Q: What does DD-r2SCANH with spin-orbit coupling give for zinc-blende CdSe in F-43m?
A: The calculated band gap is 1.81 eV.
Experiment gives it a band gap of 1.7 eV (zincblende, 300 K).